Calculated properties

Formula & Space group & System & Theory & Remark & Result \\
\hline
non-crystalline LuSi & - & melt-quench model & r2SCAN on PBEsol geometries & a learned potential made the glass & rough Lu-derived fraction of the atom-projected DOS at the Fermi level 85 %; rough Si-derived fraction of the atom-projected DOS at the Fermi level 15 % \\
Mo & Im-3m, cubic & B atoms dispersed at random in the lattice interstices, 6.0 for every 100 atomic sites of the perfect crystal & r2SCAN on PBEsol geometries & - & estimated relative weight of Mo states in the Fermi-level PDOS 99 %; estimated relative weight of B states in the Fermi-level PDOS 1 % \\
ZrN & Fm-3m & randomly placed Al atoms on Zr sites, 5.8 per 100 lattice sites, or 12% of the Zr sites & r2SCAN on PBEsol geometries & - & estimated relative weight of Zr states in the Fermi-level PDOS 82 %; estimated relative weight of N states in the Fermi-level PDOS 18 %; estimated relative weight of Al states in the Fermi-level PDOS 0.0 % \\
TiSi2 (titanium silicide) & Cmcm, orthorhombic & random distribution of silicon vacancies, 18% of Si sites, equivalent to 12.1 per 100 total lattice sites & r2SCAN on PBEsol geometries & - & estimated relative weight of Ti states in the Fermi-level PDOS 87 %; estimated relative weight of Si states in the Fermi-level PDOS 13 % \\
RuAl & Pm-3m & randomly placed Cu atoms on Ru sites, 6.1 per 100 lattice sites, or 12% of the Ru sites & r2SCAN on PBEsol geometries & - & estimated relative weight of Ru states in the Fermi-level PDOS 98 %; estimated relative weight of Al states in the Fermi-level PDOS 0.0 %; estimated relative weight of Cu states in the Fermi-level PDOS 2 % \\
CoSi (cobalt silicide) & P213, cubic & H atoms dispersed at random in the lattice interstices, 12.0 for every 100 atomic sites of the perfect crystal & r2SCAN on PBEsol geometries & - & estimated relative weight of Co states in the Fermi-level PDOS 91 %; estimated relative weight of Si states in the Fermi-level PDOS 9 %; estimated relative weight of H states in the Fermi-level PDOS 0.0 % \\
RhAl intermetallic & Pm-3m, cubic & H atoms dispersed at random in the lattice interstices, 11.8 for every 100 atomic sites of the perfect crystal & r2SCAN on PBEsol geometries & - & estimated relative weight of Rh states in the Fermi-level PDOS 95 %; estimated relative weight of Al states in the Fermi-level PDOS 5 %; estimated relative weight of H states in the Fermi-level PDOS 0.0 % \\
Al3Sc intermetallic & Pm-3m, cubic & random distribution of scandium vacancies, 12% of Sc sites, equivalent to 2.9 per 100 total lattice sites & r2SCAN on PBEsol geometries & - & estimated relative weight of Sc states in the Fermi-level PDOS 68 %; estimated relative weight of Al states in the Fermi-level PDOS 32 % \\